## needle-like SrHfSe3 in Pnma
r2SCAN meta-GGA results
electronic permittivity by r2SCAN: 8.88

## Cs3Pb2RbSiSn in Cc
r2SCAN+rVV10 results
formation energy: -0.29 eV/atom

## Al4Fe3Rh in I4/mmm
r2SCAN meta-GGA results
formation energy: -0.42 eV/atom

## C28H2O10N28S4 in P-1, gap: HSE06, wavelength: 589, thickness: 500
r2SCAN meta-GGA results
computed Kane energy of the transition across the least direct gap: 0.00 eV

## O9Sb2Sr4 in P2_1/c
r2SCAN meta-GGA results
formation energy: -2.51 eV/atom

## BaCoO4Pt in P4/mbm
r2SCAN+U results
remark: the magnetic order is undecided
largest atomic moment: 1.79 μB
magnetisation: 0.00 T
size of the spin polarisation at Fermi level: 0.00 %
lead of parallel spins over the best other order: -1 meV per magnetic atom

## NiPa in I2_13
r2SCAN meta-GGA results
volume: 17.3 Å³/atom

## Ga2O5Sn2 in C2/c
r2SCAN+rVV10 results
formation energy: -1.80 eV/atom

## BeCN2 in Cc
r2SCAN meta-GGA results
formation energy: -0.49 eV/atom

## BCMn3 in Cmcm
r2SCAN meta-GGA results
volume: 9.6 Å³/atom

## S6Sn in P-1, compare: mixture
BEEF-vdW against the same mixture results
remark: relaxed again to a c axis 8% longer than its try's
energy in BEEF-vdW above the mixture of its competing phases: 19 meV per atom

## cobalt(III) fluoride in C2/c
r2SCAN+U results
largest atomic moment: 3.12 μB
magnetisation: 0.00 T
lead of parallel spins over the best other order: -108 meV per magnetic atom
expt.: CoF3 (rhombohedral VF3 type, R-3c): ordered moment 4.4 μB (for Co, neutron diffraction)